DFT (PBEsol) predicts that the Ni-Cu compound Ni$_{3}$Cu (space group Pmmm, no. 47) has a plasma energy (carriers by spin, majority) of 4.8 eV, a states at Fermi level (carriers by spin, majority) of 0.19 per eV per atom, an electron phonon coupling lambda (carriers by spin, majority) of 0.058, a transport electron phonon coupling (carriers by spin, majority) of 0.059, a plasma energy (carriers by spin, minority) of 2.9 eV and a states at Fermi level (carriers by spin, minority) of 1.32 per eV per atom. DFT (r2SCAN) predicts that η-Zn$_{3}$Ti$_{3}$O has a plasma energy of 2.1 eV, a root mean square Fermi speed of 0.17 ×10⁶ m/s, a states of both spins at Fermi level of 0.76 per eV per atom, an electron phonon coupling lambda of 0.58, a transport electron phonon coupling of 0.58 and a phonon energy below which half of the transport coupling lies of 23 meV. DFT (r2SCAN) predicts that Ca2MgPd2 (space group Immm) has a plasma energy (a) of 5.5 eV, a plasma energy (b) of 5.3 eV and a plasma energy (c) of 4.6 eV. DFT (r2SCAN) predicts that the Ca-Pd-Zn compound Ca$_{3}$Pd$_{7}$Zn$_{2}$ (space group R$\bar{3}$m, no. 166) has a plasma energy (a) of 3.5 eV and a plasma energy (c) of 3.4 eV. PBEsol with spin–orbit coupling predicts that BaPtAs$_{2}$ (barium platinum arsenide) (space group Cmcm, no. 63) has a plasma energy (a) of 4.0 eV, a plasma energy (b) of 2.3 eV and a plasma energy (c) of 4.4 eV. PBEsol with spin–orbit coupling predicts that the Sr-Al-Sn compound Sr$_{3}$Al$_{2}$Sn$_{2}$ (space group Immm, no. 71) has a plasma energy (a) of 3.0 eV, a plasma energy (b) of 2.6 eV and a plasma energy (c) of 1.0 eV. DFT (r2SCAN) gives MgNi$_{3}$B$_{2}$ (magnesium nickel boride) (space group P6$_{4}$22, no. 181) a plasma energy of 1.7 eV, a root mean square Fermi speed of 0.26 ×10⁶ m/s, a states of both spins at Fermi level of 0.17 per eV per atom, an electron phonon coupling lambda of 0.10, a transport electron phonon coupling of 0.10 and a phonon energy below which half of the transport coupling lies of 26 meV. PBEsol with spin–orbit coupling gives TaMoN (tantalum molybdenum nitride) (space group P4/nmm, no. 129) a plasma energy (a) of 6.6 eV and a plasma energy (c) of 2.2 eV. DFT (r2SCAN) gives the Ni-In compound Ni$_{2}$In$_{3}$ (space group P$\bar{3}$m1, no. 164) a plasma energy of 5.2 eV, a root mean square Fermi speed of 0.76 ×10⁶ m/s, a coupling weighted logarithmic mean phonon energy of 15 meV, a coupling weighted root mean square phonon energy of 17 meV, a lambda times mean square phonon energy of 44 meV² and a phonon energy below which half of lambda lies of 16 meV. PBEsol with spin–orbit coupling predicts that LaCuSb2 (space group P4/nmm) has a plasma energy of 4.5 eV, a root mean square Fermi speed of 0.77 ×10⁶ m/s, a coupling weighted logarithmic mean phonon energy of 9.6 meV, a coupling weighted root mean square phonon energy of 12 meV, a lambda times mean square phonon energy of 54 meV² and a phonon energy below which half of lambda lies of 12 meV. DFT (r2SCAN) gives the Ba-Au compound BaAu$_{2}$ (space group P6/mmm, no. 191) a plasma energy (a) of 4.6 eV and a plasma energy (c) of 3.2 eV. DFT (r2SCAN) gives the Ti-Cr compound TiCr$_{2}$ (space group Fd$\bar{3}$m, no. 227) a plasma energy of 4.2 eV, a root mean square Fermi speed of 0.44 ×10⁶ m/s, a coupling weighted logarithmic mean phonon energy of 28 meV, a coupling weighted root mean square phonon energy of 31 meV, a lambda times mean square phonon energy of 220 meV² and a phonon energy below which half of lambda lies of 31 meV.